| Formula | Space group | System | Theory | Remark | Result |
|---|---|---|---|---|---|
| Zr4Ge3Sn | P3m1 | +2.4% (0001) biaxial strain, out-of-plane dimension fixed | r2SCAN | - | mean density of states in a window of roughly ±0.2 eV centred on E_F 0.575 states/eV per atom |
| NiPd | R-3m | - | PW91 | - | mean density of states in a window of roughly ±0.2 eV centred on E_F 1.566 states/eV per atom; mean magnitude of the group velocity on the Fermi surface 2.550 10⁵ m/s; spin polarisation in the vicinity of the Fermi level -71.13 %; largest local magnetic moment (spin contribution) 0.808 Bohr magnetons |
| NiAs-type PtPb | - | - | r2SCAN | - | mean density of states in a window of roughly ±0.2 eV centred on E_F 0.461 states/eV per atom; mean magnitude of the group velocity on the Fermi surface 8.461 10⁵ m/s |
| Hf2NbO6 | P-3m1 | - | PBE | - | mean density of states in a window of roughly ±0.2 eV centred on E_F 0.686 states/eV per atom |
| La2Ni2I | P-6m2 | - | PBE | - | mean density of states in a window of roughly ±0.2 eV centred on E_F 1.020 states/eV per atom |
| PdPtNi6 | Pmm2 | - | revPBE | - | mean density of states in a window of roughly ±0.2 eV centred on E_F 1.803 states/eV per atom; spin polarisation in the vicinity of the Fermi level -79.64 %; largest local magnetic moment (spin contribution) 0.753 Bohr magnetons |
| Si3CGe2 | P3m1 | -1.5% biaxial strain in the (10-10) plane, other dimensions held | GFN1-xTB (tight binding) | - | mean density of states in a window of roughly ±0.2 eV centred on E_F 0.087 states/eV per atom; strain energy 5.815 meV/atom; mean biaxial stress (tension positive) -3.426 GPa |
| Ti2V2Si3Ge | Pm | -2.4% axial strain in the [100] direction | PBE | - | mean density of states in a window of roughly ±0.2 eV centred on E_F 0.723 states/eV per atom; strain energy 6.982 meV/atom; uniaxial stress (tension positive) -6.476 GPa |
| TaGaP | P-62m | uniaxially strained by +1.5% along [0001], zero transverse strain | PBEsol | - | mean density of states in a window of roughly ±0.2 eV centred on E_F 0.484 states/eV per atom; strain energy 1.851 meV/atom; uniaxial stress (tension positive) 2.754 GPa |
| AsTe | Fm-3m | (001)-plane biaxial strain: +1% | rev-vdW-DF2 | - | mean density of states in a window of roughly ±0.2 eV centred on E_F 0.586 states/eV per atom; mean magnitude of the group velocity on the Fermi surface 14.13 10⁵ m/s; strain energy 2.608 meV/atom; mean biaxial stress (tension positive) 1.500 GPa |
| carborundum | P-6m2 | - | PW91 | - | mean density of states in a window of roughly ±0.2 eV centred on E_F 0.292 states/eV per atom; mean magnitude of the group velocity on the Fermi surface 10.65 10⁵ m/s; energy difference ΔE with respect to the zincblende phase 1337 meV/atom |
| CoNiCu | Fmm2 | - | LDA | - | mean density of states in a window of roughly ±0.2 eV centred on E_F 1.333 states/eV per atom; mean magnitude of the group velocity on the Fermi surface 2.412 10⁵ m/s; spin polarisation in the vicinity of the Fermi level -72.32 %; largest local magnetic moment (spin contribution) 1.635 Bohr magnetons |
| BaCd2Sb2 | Cmc21 | on the lattice of BaCa2Sb2 | PBE+D3 | doubtful | mean density of states in a window of roughly ±0.2 eV centred on E_F 0.052 states/eV per atom |
| InCuO | Cmme | at 3 gigapascals | PBE | - | mean density of states in a window of roughly ±0.2 eV centred on E_F 0.120 states/eV per atom |
| Ta3Nb2Ru5 | P2/m | - | MS2 | - | mean density of states in a window of roughly ±0.2 eV centred on E_F 0.593 states/eV per atom |
| Pt2Pd2GeSi3 | Pm | - | PBEsol | - | mean density of states in a window of roughly ±0.2 eV centred on E_F 0.242 states/eV per atom |